Computed values

Q: What does SevenNet-l3i5+D3(BJ) (machine-learned potential) give for BaSrTe2O6 [Pm, monoclinic]?
A: The bulk elastic modulus is 47 GPa.

Task: estimate the DFT (r2SCAN) result for W2CSi [P-6m2, hexagonal].
Answer: bulk elastic modulus 298 GPa

Task: estimate the DFT (PBE) result for PbSi2N4 [I-42d, tetragonal].
Answer: bulk elastic modulus 169 GPa

Q: What does PET-MAD-S 1.6 (machine-learned potential) give for HfTiGe2 [Pmma]?
A: The bulk elastic modulus is 114 GPa.

Task: estimate the SevenNet-0 (machine-learned potential) result for GeSi7 [P-4m2].
Answer: bulk elastic modulus 88 GPa

Task: estimate the DFT (LDA) result for cobaltous iodide (CoI2) [P-3m1, trigonal].
Answer: bulk elastic modulus 44 GPa

Task: estimate the DFT (PBEsol) result for face-centered cubic cobalt metal.
Answer: bulk elastic modulus 244 GPa
In experiments on it, the bulk modulus is 187 GPa (fcc).

Task: estimate the MACE-MPA-0 (machine-learned potential) result for ordered In0.8Al0.2N [R-3m, rhombohedral].
Answer: bulk elastic modulus 187 GPa

Task: estimate the SevenNet-0 (machine-learned potential) result for InGa3AlAs5 [Imm2, orthorhombic].
Answer: bulk elastic modulus 55 GPa

Task: estimate the PBE+D3(BJ) result for elemental selenium (Se) [Pmma, orthorhombic].
Answer: bulk elastic modulus 51 GPa
In the lab, Se (phase not stated) shows a bulk modulus of 9.1 GPa (measurement temperature between 1 and 300 K).

Task: estimate the PET-OMat-S (machine-learned potential) result for cubic NdNiO3 (remark: not the ground state).
Answer: bulk elastic modulus 163 GPa

Q: What does MACE-MPA-0 (machine-learned potential) give for SnGe [F-43m]?
A: The bulk elastic modulus is 52 GPa.

Task: estimate the MACE-MPA-0 (machine-learned potential) result for Cs2NaCuO2 [C2/m, monoclinic].
Answer: bulk elastic modulus 15 GPa

Q: What does DFT (PBE) give for LiPd2Sn [Fm-3m]?
A: The bulk elastic modulus is 108 GPa.

Q: What does PET-MAD-S 1.6 (machine-learned potential) give for VW2CN2 [Cm]?
A: The bulk elastic modulus is 304 GPa.

Q: What does DFT (PBEsol) give for anti-Ruddlesden-Popper Sr4Sb2O [I4/mmm]?
A: The bulk elastic modulus is 45 GPa.

Q: What does MACE-MPA-0 (machine-learned potential) give for VMnN [I-4m2, tetragonal]?
A: The bulk elastic modulus is 92 GPa.

Q: What does DFT (PBEsol) give for K2O6IBr [Cm, monoclinic]?
A: The bulk elastic modulus is 24 GPa.

Q: What does DFT (PBE) give for SnPbSi6 [R3m, rhombohedral] (fixed SnGeSi6 cell)?
A: The bulk elastic modulus is 79 GPa.

Q: What does DFT (PBE) give for CaCd2P2 [P-3m1]?
A: The bulk elastic modulus is 57 GPa.

Q: What does PET-OMat-S (machine-learned potential) give for Fe3Ni2 [Fmmm, orthorhombic]?
A: The bulk elastic modulus is 164 GPa.
Measurements on Fe0.60Ni0.40 (alloy, Fm-3m) find a bulk modulus of 129 GPa (paramagnetic-state modulus).

Task: estimate the PET-OMat-S (machine-learned potential) result for In5AlP6 [P3m1, trigonal].
Answer: bulk elastic modulus 61 GPa

Q: What does PET-OMat-S (machine-learned potential) give for IrCoNi2Si4 [Pm, monoclinic]?
A: The bulk elastic modulus is 179 GPa.

Q: What does PET-OMat-S (machine-learned potential) give for TiSiC2 [R3m, rhombohedral]?
A: The bulk elastic modulus is 172 GPa.